Simulation summary

rhombohedral InTe2 (space group R-3m, no. 166) / r2SCAN+rVV10 / theoretical density 5.68 g/cm3 / signed distance to the hull of all other phases (positive above) 199 meV per atom / cohesive energy Ec 2.70 eV per atom / N(EF) 0.36 per eV per atom
tetragonal HfPd2Zn (space group I4/mmm, no. 139) / DFT (r2SCAN) / theoretical density 12.03 g/cm3 / cohesive energy Ec 4.71 eV per atom / N(EF) 0.272 per eV per atom
Al2O3: α-Al2O3 with 1 Hf added, and 1 Al and 2 O removed, in charge state +1, structure 336498 / our DFT code (PBEsol) / energy relative to the starting structure 0.33 eV
PrIr4B4 (space group P42/n) / DFT (r2SCAN) (remark: 4f levels left out) / computed Eg 0.00 eV
thallium-doped SnSe with a dopant concentration of 10^20.2 cm⁻³, grown at 500 °C and anion share 1 / VASP (PBEsol with hybrid band edges) / log₁₀ of the hole density in cm⁻³ 20.20 / log₁₀(compensating charge density/cm⁻³) 16.78 / log₁₀(solubility/cm⁻³) 20.43 / chemical-potential supersaturation -0.105 eV
ScNiGa5 (space group P4/mmm) / DFT (r2SCAN) / magnetization M 0.00 μB/atom
orthorhombic CuP3Si2 (space group Imm2, no. 44) / r2SCAN+rVV10 / theoretical density 3.32 g/cm3 / signed distance to the hull of all other phases (positive above) 5 meV per atom / cohesive energy Ec 4.33 eV per atom
tetragonal CoO6Ra3Sc (space group I4mm, no. 107) / DFT (r2SCAN) / theoretical density 7.69 g/cm3 / cohesive energy Ec 5.35 eV per atom